First-principles data

Task: estimate the HSE06 on r2SCAN geometries result for an O atom (bonded to 2 In and 2 Zn; 2.74 Å from the defect) at an O vacancy holding two H (charge +2; as one H on metal and a hydroxyl; the missing O was bonded to 2 Ga and 1 Zn; nearest metals Ga at 1.8 Å, Zn at 1.9 Å, Ga at 2.4 Å, In at 2.8 Å and Zn at 3.6 Å) in amorphous InGaZnO₄ generated with a cooling rate of 270 K/ps (remark: such values missed their lab check; a learned potential made the glass; includes a lasting rearrangement of the glass).
Answer: quadrupole coupling C_Q of ¹⁷O -2.52 MHz

Q: What does DFT-r2SCAN give for an O atom (bonded to 2 Ga and 1 Zn at 1.86 to 1.98 Å) (the lower in coupling of 2 such) in amorphous InGaZnO_x (In/Ga/Zn molar ratio 1/3/2) (sample 4, generated by quenching, no defect introduced) (remark: such values missed their lab check; a learned potential made the glass)?
A: The quadrupole coupling C_Q of ¹⁷O is 3.69 MHz and the field-gradient asymmetry η is 0.69.

Task: estimate the LAK on r2SCAN geometries result for an O atom (bonded to 3 In and 1 Ga at 2.11 to 2.22 Å) in non-crystalline In-Ga oxide of metal composition In:Ga = 2:1 (sample 2, generated by quenching, no defect introduced) (remark: such values missed their lab check; a learned potential made the glass).
Answer: quadrupole coupling C_Q of ¹⁷O -1.93 MHz

Q: What does HSE06 on r2SCAN geometries give for an O atom (of a hydroxyl; neighbours In at 2.11 Å (which has 5 O), In at 2.25 Å (6 O); H at 0.980 Å; 0.98 Å from the defect) at interstitial H (charge -1; as a hydroxyl; nearest metals In at 2.5 Å, Zn at 2.7 Å, In at 2.8 Å, In at 2.8 Å and In at 3.1 Å) in amorphous InGaZnO_x (In/Ga/Zn molar ratio 2/1/3) (remark: such values missed their lab check; a learned potential made the glass; it may ionize in a larger cell; metals trap two of the electrons, and in HSE06 such forms are almost never as stable as charge +1; includes a lasting rearrangement of the glass)?
A: The quadrupole coupling C_Q of ¹⁷O is -5.85 MHz and the field-gradient asymmetry η is 0.58.